Simulation summary

- NaBiF₆ (space group R-3), neutral Va_F, calculated in a cell of 32 atoms: DSH computed E_LUMO − E_HOMO 5.080 eV, total spin moment ms of the cell 1 μ_B, largest local spin magnetic moment μ_spin 0.171 μ_B
- ordered CoGa₀.₅Al₀.₅, (110) film, ca. 8 Å thick: DFT-PBEsol work function 5.0 eV
- TiNbSi₄ (space group F222): optB88-vdW computed Eg 0.0 eV
- Fe₆Ga₂Al (space group C2/m), neutral Al_Fe (next to 1 Al, 9 Fe and 4 Ga), calculated in a cell of 27 atoms: DFT-HSE06 average DOS within approximately ±0.4 eV of the Fermi level 0.250 states/eV per atom, spin polarization near the Fermi level -16.97 %, total spin moment ms of the cell 44.84 μ_B, largest local spin magnetic moment μ_spin 2.949 μ_B
- Hf₂ZrPt₃Al₃ (space group Amm2): DFT-HSE06 (remark: doubtful: it includes the strain energy of another functional's geometry) enthalpy of formation -1.2 eV atom⁻¹
- Nb3Mo13 (space group Amm2), neutral Mo vacancy (site 5 of 7), 32-atom cell, Mo-rich: DFT-HSE06 (remark: doubtful: it includes the strain energy of another functional's geometry) formation energy 3.9 eV
- (11-20)-oriented ordered Cd₀.₇₅Zn₀.₂₅S₀.₅Te₀.₅ surface (space group P3m1), thickness t = 10.7 Å: DFT-r2SCAN surface energy σ 0.3 J m⁻²
- Pt4CuAgGa2 (space group Cmmm): DFT-r2SCAN calculated density 15.42 g/cc, average nearest-neighbour interatomic distance 2.688 Å, mean Cu–neighbor distance (12 nearest neighbors) 2.740 Å, mean Ag–neighbor distance (12 nearest neighbors) 2.776 Å